Calculations on NbAlBa2O6 (Fm-3m, no. 225) (at 6 gigapascals) with PBEsol yield a cell volume per atom of 12 Å³/atom.